| Crystal | Symmetry | Theory | max. atomic moment [Bohr magnetons] | Saturation magnetic polarisation Js [T] | Ferromagnetic stabilization energy relative to the lowest competing magnetic order [meV per magnetic atom] |
|---|---|---|---|---|---|
| K₂GdInSe₄ | I4̄2m | r²SCAN+rVV10 | 7.00 | 0.36 | 1 |